Calculated properties

SiMe3Cl adsorbed on hydroxylated monoclinic ZrO2(-111), with 2.3 terminal OH, 2.3 bridging OH and 2.3 H2O per nm², intact molecule, surface coverage 0.75 nm^-2 by rev-vdW-DF2//r2SCAN+rVV10 (remark: not checked against measurements; at best metastable, as a reacted form is lower in r2SCAN+rVV10) → binding energy to the surface (negative if bound) -0.56 eV
otherwise H-covered Si(001)-2×1, reaction SiH3Cl(g) → SiH2Cl* + H* (dissociative adsorption) at neighbouring atoms of two dimers in one row (bare Si and bare Si), 2.36 nm² cell by r2SCAN+rVV10 (remark: not checked against measurements) → adsorption energy before reaction, E(adsorbed) − E(separated) -0.33 eV, reaction energy with the separated reactants as the zero of energy, to the product -2.52 eV
α-cristobalite SiO₂(101) surface with 4.9 single silanol groups/nm², reaction O-H* + SiCl4 + pyridine → O-SiCl3* + pyridine·HCl (first ligand exchange), computational cell spanning 1.63 nm^2 by transition-state theory on HSE06-D3(BJ)//r2SCAN+rVV10 with a ωB97M-V cluster correction (remark: r2SCAN+rVV10 missed its lab check on barriers) → log10 of the first-order rate constant in s⁻¹ for barrier crossing from the adsorbed state at 100 °C 3.7, log10 of the first-order rate constant in s⁻¹ for barrier crossing from the adsorbed state at 200 °C 5.4, log10 of the first-order rate constant in s⁻¹ for barrier crossing from the adsorbed state at 300 °C 6.5, log10 of the first-order rate constant in s⁻¹ for barrier crossing from the adsorbed state at 400 °C 7.2
reaction SiH₂Cl₂* → SiH₂Cl* + Cl* on Ru/Si-terminated CsCl-type RuSi(110) with 16.5 Ru per nm² preadsorbed, periodic surface cell of 0.97 square nanometres by r2SCAN+rVV10//rev-vdW-DF2 (remark: the same calculation in rev-vdW-DF2 missed its lab check on clean surfaces' barriers; the surface itself rearranges; the program warned about an electronic state; a lower path, on which other bonds change too, may exist; the path may rise further; only an estimate, as no saddle converged) → Ea,app (from the gas-phase reactant) -0.58 eV
aluminium nitride in P6₃mc, interstitial Mg at the ⟨a+c⟩ mixed TD, 1/3⟨11-23⟩ dislocation on (1-100), line parallel to [0001], energetically preferred core among those found, defect–defect distance along the line 10.0 Å by HSE06 on r2SCAN geometries (remark: not checked against measurements) → 0/-1 charge-state transition energy in the bulk crystal, away from the dislocation, referenced to the bulk valence band edge 5.36 eV, -1/-2 charge-state transition energy in the bulk crystal, away from the dislocation, referenced to the bulk valence band edge 5.46 eV
tantalum monocarbide in Fm-3m, vanadium replacing tantalum by RPBE on r2SCAN geometries (remark: not checked against measurements) → dissolution energy of V with elemental bulk V and Ta as reference states 0.48 eV
non-crystalline InGaZnO₄, O atom (bonded to 1 In, 2 Ga and 1 Zn; 2.48 Å from the defect) at an O vacancy holding one H (charge -1; as H on metal; the missing O was bonded to 1 In, 1 Ga and 1 Zn; nearest metals Ga at 1.7 Å, Zn at 1.7 Å, In at 2.4 Å, Ga at 2.6 Å and In at 2.9 Å) by LAK on r2SCAN geometries (remark: such values missed their lab check; a learned potential made the glass; it may ionize in a larger cell; metals trap two of the electrons, and in HSE06 such forms are almost never as stable as charge +1) → ¹⁷O QCC (C_Q) -2.02 MHz
third intermediate in the aqueous cleavage of the Si-Si bond of Si(SiH3)F2-SiH3 (a cluster model of silicon) by HF2⁻, 4 further explicit waters, etchant at 1 mol/L, associative path; at this point: with the bond broken and a new group on the center by ωB97M-V/SMD//B3LYP-D4 → IAO partial charge of the central Si 1.68 e, leaving Si atom charge (IAO) -0.27 e
tungsten silicide in I4/mmm, interstitial carbon diffusion by DFT-r2SCAN (remark: not checked against measurements) → Em in the (001) plane (w/o ZPE) 0.81 eV, migration energy Em within the (001) plane including zero-point energy 0.77 eV
Ge dangling bond (Ge_3≡Ge•) with added Cl near the SiO₂/Ge(001) interface, 1.0 Å from interface 2 on the Ge side by DFT-HSE06 (remark: one site in one model) → spin-only total magnetic moment of the supercell, charge state 0 0.00 μB, Cl–Ge bond length, the shortest bond of the Cl atom, in charge state 0 2.148 Å, atomic charge of Cl in the intrinsic atomic orbital basis, charge state 0 -0.22 e
a shorted capacitor of monoclinic (P21/c) HfO2 (001) between Pt(110) electrodes, 8 cation planes thick, clamped to the polar phase's lattice, twofold axis a along the polar phase's long axis, fcc Pt strained to fit the film, abrupt single-domain model by PBEsol with a finer k-mesh on r2SCAN+rVV10 geometries (remark: not checked against measurements; the electrode is strained by up to 6.2%; an electrode reconstructed; an electrode reconstructed in the reference capacitor) → ΔE vs. the same capacitor with a polar film -42 meV per formula unit
amorphous Si3N4 with 4.3 NH2 and 4.3 NH per nm², O atom (in a molecule with no bond to the surface; bonded to H and C; accepting an H bond from N, donating an H bond to N) of intact adsorbed acetic acid, coverage 0.86 per nm² by HSE06 ΔSCF on r2SCAN+rVV10 geometries (remark: its lab check passed, but had no case like this; one small patch, and a learned potential made the glass; the surface is metastable, as it has a lower form) → O 1s core ionization energy (relative to the vacuum level of the surface with no adsorbate, calibrated using one experimental peak) 536.88 eV